Calculated properties

At the PBEsol ΔSCF on HSE06 geometries level, a Zr atom (bonded to 6 O at 1.98 to 2.41 Å; 7.3 Å from the defect's centre; 1.5 Å into the orthorhombic Hf0.5Zr0.5O2 from the interface) at an O vacancy with added H (charge +3; 1.4 Å into the amorphous SiO2 from the interface) in a stack of o-Hf$_{0.5}$Zr$_{0.5}$O$_{2}$(100) on a-SiO$_{2}$ (remark: atoms' shifts narrowly missed their lab check; one small model of the interface; the alloy is an ordered stand-in; includes a wider rearrangement of the stack; atoms move off their sites; the passivant doesn't stay bonded at the defect) shows a Zr 3d core-level shift relative to the same atom in the defect-free structure of 0.51 eV, an initial-state contribution to the Zr 3d core-level shift relative to the same atom without the defect of 0.62 eV and a final-state contribution to the Zr 3d core-level shift relative to the same atom without the defect of -0.11 eV.